Calculated properties

Calculations on Rh<sub>4</sub>Ti<sub>2</sub>Zn<sub>3</sub> [P-3m1, trigonal] with r2SCAN yield a L* of 78, a CIE 1976 a* coordinate of -1, a CIELAB yellow-blue coordinate b* of 2 and a chroma C* of 2.